First-principles data

Crystal & Symmetry & System & Theory & Remark & Result \\
\hline
indium gallium oxide (amorphous, 2 In per 1 Ga) & - & O atom (neighbours In at 2.06 Å (which has 4 O), In at 2.06 Å (4 O), In at 2.39 Å (6 O); 3.32 Å from the defect) at interstitial H (charge -1; as H on metal; nearest metals Ga at 1.8 Å, In at 1.8 Å, In at 2.9 Å, Ga at 3.0 Å and Ga at 3.3 Å) & HSE06 ΔSCF on r2SCAN geometries & not checked against measurements; a learned potential made the glass; usually not the lowest form at this charge; without the cell's charged background, about 0.2 eV higher per unit of positive charge & XPS chemical shift ΔE$_b$ of the O 1s level relative to its mean in the defect-free film -0.52 eV \\
the gas-phase dissociative electron attachment e⁻ + Ti(OtBu) → Ti + OtBu⁻ & - & - & B2GP-PLYP-D3(BJ)//ωB97X-D3(BJ) & not checked against measurements; a ground state's spin is unsure; spin-contaminated & thermochemical threshold at 0 K 2.15 eV \\
gaseous OsBr4 & - & name: osmium tetrabromide & ωB97M-V without VV10//ωB97X-D3(BJ) & not checked against measurements; a ground state's spin is unsure & orientationally averaged static electronic polarizability 20.7 Å^3 \\
freestanding (110)-oriented tetragonal Hf$_{0.5}$Zr$_{0.5}$O$_2$ (P42/nmc) thin film with a thickness of 6 cation layers & - & indexing cell: 3.6 × 3.6 × 5.2 Å, cation order: alternating Hf/Zr planes, biaxial strain: -1.5%, adsorbates: none & r2SCAN+rVV10 & not checked against measurements; it may have no barrier to the lower form; only metastable & mean cation–anion bond length in cation layer 1 (numbered from the surface, average of the two faces) 2.065 Å; mean cation–anion bond length in cation layer 2 (numbered from the surface, average of the two faces) 2.140 Å; mean cation–anion bond length in cation layer 3 (numbered from the surface, average of the two faces) 2.147 Å \\
the gas-phase dissociation RuMeF3 → RuMeF2 + F & - & - & CCSD(T)//ωB97X-D3(BJ) & not checked against measurements; a ground state's spin is unsure & bond dissociation energy D_0 3.21 eV \\
rutile GeO2 & P42/mnm & interstitial C & r2SCAN with HSE06 band edges & a further charge may be stable; a lower state may be missing & highest stable charge state 4 e; lowest thermodynamically stable charge state 0.00 e \\
amorphous mixed oxide of indium, gallium and zinc in the atomic proportions 1:3:6 & - & Ga atom (neighbours O at 1.91, 1.92 and 1.93 Å; H at 1.73 Å; nearest metal Zn at 2.61 Å; 1.73 Å from the defect) with the most spin in its sphere at an O vacancy holding one H (charge 0; as H on metal; the missing O was bonded to 2 Ga and 1 Zn; nearest metals Ga at 1.8 Å, Zn at 2.0 Å, Ga at 2.4 Å, Zn at 2.5 Å and Zn at 3.1 Å) & r2SCAN & a learned potential made the glass; it may ionize in a larger cell; this form is never the stable one in HSE06 & integrated s spin density within the atom's PAW sphere 0.053 electrons; p spin population ρ$_p$ inside the atom's PAW sphere 0.076 electrons; local d spin magnetization in the PAW sphere 0.016 electrons \\
breaking of the Ge-Si bond in a cluster model of SiGe, Ge(OH)$_2$F-SiH$_3$, on reaction with HF in the aqueous phase & - & 1 M etchant, 3 more waters treated explicitly, associative channel & PBE0-D3(BJ)/SMD//B3LYP-D4 & this method missed its lab check & free energy of the pre-reaction complex with respect to the isolated reactants at 25 °C 17.9 kJ/mol; G$_{rel}$ of the 1st TS (Ge–F formation with 2-fold H transfer, 25 °C, separated reactants as reference) 29.1 kJ/mol; ΔG(separated reactants → intermediate adduct) at 25 °C 22.7 kJ/mol; free-energy change from the separated reactants to the second transition state (Ge–Si bond scission accompanied by hydrogen transfer) at 25 °C 187.8 kJ/mol; Gibbs energy ΔG of the post-reactive complex relative to the reactants at infinite separation (25 °C) 17.4 kJ/mol \\
gas-phase ion-pair formation e⁻ + SnMeEt → SnMe⁺ + C2H5⁻ + e⁻ & - & - & B2GP-PLYP-D3(BJ)//ωB97X-D3(BJ) & not checked against measurements & thermochemical threshold at 0 K 9.21 eV \\
indium gallium zinc oxide & P2/m & point defect $\mathrm{V_{In}}$, Ga and Zn ordered in rows, charge 0, spin 1/2, on the In site with 6 O at a mean 2.19 Å, about C1 symmetry, nucleus: O with 1 O at 1.31 Å, 1 Zn at 2.22 Å and 1 In at 2.39 Å, 1.31 Å from the atom with the most spin & r2SCAN on HSE06 geometries & the state is in doubt; the sign means little, as η is near 1 & quadrupolar coupling constant χ of oxygen-17 -14.2 MHz \\
Sc-doped wurtzite GaN with Sc on 16.7% of cation sites & - & (0001) film, in-plane biaxial strain 0%, a single quasi-random Ga$_{40}$Sc$_8$N$_{48}$ configuration & LDA & not checked against measurements & unit-cell edge length a 3.208 Å; lattice parameter c 5.156 Å \\
polar Pca2₁ phase of Hf$_{0.5}$Zr$_{0.5}$O$_2$ with 3.12 cat.% Ba and compensating vacancies on 1.56% of O sites & - & one Zr$_{16}$Hf$_{15}$BaO$_{63}$ quasi-random supercell as a single-domain (111) film, equibiaxial strain of -2%, Voigt axes set with 1 on the long axis and 3 on the polarization vector counted from the fluorite structure & r2SCAN+rVV10 & not checked against measurements & elastic modulus C44 93 GPa; elastic modulus C55 97 GPa; elastic modulus C66 128 GPa \\
isolated system of one neutral hydrogen atom and one neutral sodium atom & - & lowest potential curve found, separated-atom asymptote set to zero & scalar-relativistic ωB97M-V & not checked against measurements & interaction energy at a separation of 0.25 Å 181.8 eV; interaction energy at a separation of 0.3 Å 119.9 eV; interaction energy at a separation of 0.35 Å 82.22 eV; interaction energy at a separation of 0.4 Å 58.51 eV; interaction energy at a separation of 0.45 Å 43.12 eV; interaction energy at a separation of 0.5 Å 32.84 eV \\
titanium monocarbide & Fm-3m & copper diffusing by the vacancy mechanism, replacing carbon, with a carbon-site vacancy as its partner & r2SCAN & - & local magnetic moment on Cu in the most stable configuration 0.0 μ_B; ΔV$_{rel}$ (ground state) 10.6 Å^3; shortest Cu-Ti distance in the lowest-energy state 2.36 Å; shortest Cu-C distance in the lowest-energy state 3.04 Å \\
4H-carborundum & - & point defect $\mathrm{V_{C}}$, 4H polytype, charge +1, spin 1/2, on the quasi-cubic site of C, about Cs symmetry, nucleus: Si with 4 C at 1.88 to 1.90 Å, 3.03 Å from the atom with the most spin, mean of 2 alike & HSE06 & the isotropic part lacks core polarization & ²⁹Si A-tensor principal component of least magnitude -13.0 MHz; ²⁹Si A-tensor principal component of second-largest magnitude -13.1 MHz; largest-magnitude principal value of the ²⁹Si hyperfine tensor -18.1 MHz \\
anatase titania & I4$_1$/amd & $\mathrm{V_{Ti}}$–$\mathrm{V_{O}}$, global-minimum configuration found for each charge state & HSE06 & an unsure charge correction; not checked against measurements & hydrostatic strain-induced shift in formation energy for charge state q = -2 at ΔV/V = +1.5%, with E$_F$ at the valence band maximum -182 meV; change in defect formation energy at +2% biaxial strain in the (001) plane for charge state -2, with the Fermi level at the VBM -599 meV; ΔE$_{form}$ (+1% strain, uniaxial stress ∥ [100], q = -2, E$_F$ at VBM, most stable orientation) -124 meV \\
amorphous Si$_3$N$_4$ with 4.3 NH$_2$ and 4.3 NH per 100 Å² of surface & - & reaction N-H* + MoO2Cl2 → N-MoO2Cl* + HCl at a full inhibitor layer of 1,2,4-triazole (bound by triazole + NH2* → C2H2N3* + NH3; 3.4 per nm²), less one molecule per cell,, cell footprint 1.16 nm², gas pressure set to 10 Pa & transition-state theory on ωB97M-V//r2SCAN+rVV10 & not checked against measurements; its edge-sharing tetrahedra may be unusually reactive; one patch of a glass that a learned potential made; the slab has a lower form; with estimated vibrations & Arrhenius activation energy E$_a$ with the adsorbed state as initial state, T = 400 °C 2.02 eV; log10 of the first-order rate constant for reaction of the adsorbed species, in s⁻¹, at 400 °C -1.9; common logarithm of the rate coefficient for the reverse process (per second) at 400 °C 11.0; log10 of the reaction probability per impingement at T = 400 °C -8.2 \\
the gas-phase reaction MoH2Cp2 + Si(OH)2(OSiH3)2 → MoH(OSi(OH)(OSiH3)2)Cp2 + H2 & - & second reactant: a molecular model of a geminal silanol; surface modeled: silica & r2SCAN-D4//ωB97X-D3(BJ) & not checked against measurements & ΔH‡ (298 K, singlet path, vs. separated reactants) 142.2 kJ/mol \\
Cu at the Σ19 symmetric tilt GB with boundary plane (116) and tilt axis [1-10] in bcc Mo & - & number of solute atoms per unit GB area = 1.63 nm⁻² & r2SCAN & this method missed its lab check & min. E$_{seg}$, E(most stable segregation site) − E(most stable site in bulk Mo) -1.39 eV \\
the aqueous cleavage of the In-N bond of In(OH)2(H2O)-NHIn(OH)2(H2O) (a cluster model of InN) by H3PO4 & - & 3 further explicit waters, etchant at 1 mol/L, a path on which the metal first binds the new group & LC-ωPBE-D3(BJ)/SMD//B3LYP-D4 & this method missed its lab check; the change with temperature is unreliable; the metal has fewer neighbors than in many solids, so may react far more easily than its film; the metal may hold too few waters; ωB97M-V's barriers on metals are below measured ones; forms with a further bridge, which can be much lower, were left out & log10 of the pseudo-first-order Eyring rate constant per bond in s⁻¹ at 80 °C and 1 mol/L etchant 0.6; log10 of the pseudo-first-order Eyring rate constant per bond in s⁻¹ at 160 °C and 1 mol/L etchant 2.8 \\
the aqueous cleavage of the In-Sb bond of InCl2(H2O)-SbH2 (a cluster model of InSb) by OH⁻ & - & 3 further explicit waters, etchant at 1 mol/L, hydrolysis & B3LYP-D4/C-PCM & this method missed its lab check; the metal has fewer neighbors than in many solids, so may react far more easily than its film; the metal may hold too few waters; ωB97M-V's barriers on metals are below measured ones & Gibbs energy change at 25 °C on going from the structure at the foot of the ωB97M-V barrier to the one at its top 142.2 kJ/mol \\
Si-terminated ZrSi$_2$(021) slab with one W atom substituted for Si in its uppermost atomic plane & - & axes c < a < b & rev-vdW-DF2 & - & height of W relative to the top atomic plane of the clean surface 0.13 Å; off-center displacement of W 0.14 Å; shortest W–Si distance 2.44 Å; shortest W–Zr distance 2.81 Å; net Bader charge of W -0.66 e; maximum atomic displacement d$_{max}$ in the host 0.07 Å \\
Cu dissolved interstitially in amorphous silicon nitride SiN:H with 20% H & - & Fermi level at the middle of the band gap & r2SCAN+rVV10 on r2SCAN geometries & not checked against measurements; the glass is a bond-switching model; the guest binds to a flaw of the glass in some cells & equilibrium charge state 1 e \\
hydrogen interstitial close to the amorphous HfO$_2$/amorphous SiO$_2$ interface & - & depth of 2.3 Å in amorphous SiO$_2$ from interface 2, 1 O neighbor(s) in charge state +1, 1 Si neighbor(s) in charge state -1, E$_F$ = E$_{VBM}$ of a-HfO$_2$, referenced to molecular H$_2$ & HISS & one site in one model; its depth differs with its charge; not checked against measurements & ΔH$_f$ (q = +1) -4.12 eV \\
Si(110) surface with its remaining dangling bonds terminated by H & - & reaction Ge2H6(g) → GeH3* + GeH3* (dissociative adsorption; GeH3 goes to the Si atom and GeH3 to the Ge atom) at two bonded surface atoms (bare Si and bare Ge), lateral cell area of 1.25 nm² & transition-state theory on HSE06-D3(BJ)//r2SCAN+rVV10 & r2SCAN+rVV10 missed its lab check on barriers & log10 of the surface reaction rate constant in s⁻¹, starting from the adsorbed state, at 800 °C 10.2; log10 of the surface reaction rate constant in s⁻¹, starting from the adsorbed state, at 1000 °C 10.5 \\
amorphous ZrO2 & - & reaction Zr-O + H2 → Zr-H + H-O of one molecule with one Zr-O bond, at one 2.16 Å bond picked for a low product, with the attacked Zr bonded to 6 O, and the leaving O to 3 Zr at angles of 101° and 102° to the bond & rev-vdW-DF2 on r2SCAN+rVV10 geometries & barely checked against measurements; a learned potential made the glass; other bonds change too; probably about 0.2 eV too low, to judge by coupled cluster on molecules; the search is unsure in glasses with a metal; the attacked bond doesn't fully break; includes a lasting rearrangement of the glass & ΔE‡ (relative to the separated gas molecule and glass) 1.27 eV \\
γ-indium(II) selenide & R3m & point defect $\mathrm{N_{i}}$, chemical potentials referenced to the elemental phases & r2SCAN+rVV10 with HSE06 band edges & a lower state may be missing; not checked against measurements & ΔH$_f$ (E$_F$ = E$_{VBM}$ + E$_g$/2) 2.24 eV; q minimizing the formation energy E$_f$(q) at E$_F$ = E$_g$/2 above the VBM -1 e \\
MgO & Fm-3m & P on O's site, net spin 1 μB at charge +2 and 2 μB at charge +1 & r2SCAN & one charge is never the lowest (negative U); this method missed its lab check & E(2+/+) - E$_{VBM}$ 0.77 eV; E$_{CBM}$ - E(2+/+) 4.92 eV \\
SnF$_4$ (001) surface & - & reaction Sn* + F* + CH4(g) → Sn(CH3)* + HF(g) at a top Sn atom (originally bonded to 6 F), A = 1.65 nm² per surface cell & HSE06-D3(BJ)//r2SCAN+rVV10 & not checked against measurements & reaction energy of the ligand's uptake -0.03 eV \\
hydroxylated (-111) surface of monoclinic HfO$_2$ with 2.3 terminal and 2.3 bridging OH groups per nm² & - & Ta atom (in Cl4Ta; bonded to 4 Cl, and to 2 O of the surface) of the adsorbed product of the step O-H* + TaCl5 → O-TaCl4* + HCl, adsorption density 0.76 nm⁻² & r2SCAN ΔSCF on r2SCAN+rVV10 geometries & its lab check passed, but had no case like this; its calibration, in a metal, may not carry over; the product may have lower forms; less sure for a transition metal in a compound & Ta 4f7/2 binding energy (referenced to the vacuum level of the adsorbate-free surface, calibrated to one measured line) 31.55 eV \\
2H-tungsten(IV) selenide & - & point defect $\mathrm{Ti_{W}}$ & HSE06 & less sure for a partly filled d or f shell; a lower state may be missing; this method missed its lab check & E(0/−) - E$_{VBM}$ 0.27 eV; E$_{CBM}$ - E(0/−) 1.24 eV \\
electron-impact dissociative attachment of BFBr gas forming BF and Br⁻ & - & - & B2GP-PLYP-D3(BJ)//ωB97X-D3(BJ) & not checked against measurements & thermochemical threshold at 0 K -1.11 eV \\